First-principles data

Q: What does scalar-relativistic r2SCAN give for an isolated pair of neutral Y and Xe atoms (lowest electronic state found, head-on collision, by centre-of-mass energy) (remark: not checked against measurements)?
A: The r_min(E = 1 eV) is 2.653 Å, the r_min(E = 3 eV) is 2.335 Å, the r_min(E = 10 eV) is 1.978 Å, the r_min(E = 30 eV) is 1.647 Å, the r_min(E = 100 eV) is 1.285 Å and the r_min(E = 300 eV) is 0.975 Å.

Q: What does HSE06 on r2SCAN geometries give for an O atom (bonded to 3 In and 1 Zn at 1.94 to 2.29 Å) in a-In-Zn-O (cation ratio In:Zn = 2:1) (pristine, quenched model 1) (remark: such values missed their lab check; a learned potential made the glass)?
A: The ¹⁷O C_Q is -2.48 MHz.

Q: What does r2SCAN meta-GGA give for an O atom (bonded to 2 In and 1 Ga; 3.92 Å from the defect) at interstitial H (charge -1; as H on metal; nearest metals In at 1.8 Å, Zn at 1.8 Å, In at 3.0 Å, Zn at 3.1 Å and Zn at 3.2 Å) in In-Ga-Zn oxide (amorphous, 2:1:2 metal atomic ratio) (remark: not checked against measurements; a learned potential made the glass; usually not the lowest form at this charge; without the cell's charged background, about 0.2 eV higher per unit of positive charge; with the core hole its sign may differ)?
A: The O 1s binding energy shift in the initial-state approximation, relative to the O mean in the pristine film is 0.09 eV and the ΔEB(O 1s, initial state) with respect to the same site in the defect-free cell is 0.15 eV.

Task: estimate the B3LYP-D4/C-PCM result for the first transition state in the aqueous cleavage of the Ta-N bond of TaO(OH)2-NHTaO(OH)2 (a cluster model of the oxidised surface of a nitride of Ta) by HF2⁻ (3 further explicit waters, etchant at 1 mol/L, a path on which the metal first binds the new group; at this point: Ta-F forms and H transfer).
Answer: d(Ta–N) for the bond to the leaving group 2.192 Å, magnitude of the imaginary vibrational frequency 78 cm^-1, incipient Ta–F bond length 3.189 Å and angle between the forming bond and the leaving-group bond 82 °